Calculated properties

At the ωB97X-D3(BJ) level, gas-phase ligand exchange between IrCl3 and Al(C2H5)3 to form Ir(C2H5)Cl2 and Al(C2H5)2Cl (remark: a species has a lower, rearranged form) shows an Ir-C distance (new bond, first product) of 2.02 angstrom, a MBO(Ir–C) for the new bond in the first product of 0.98 and a partial atomic charge (Hirshfeld) on Ir in product 1 of 0.24 e.
At the DFT (r2SCAN) level, the Ir_Cu-C_i pair in copper (Fm-3m, cubic) (108-site supercell) shows an Ir–C interatomic distance (most energetically favourable geometry identified) of 1.89 angstrom.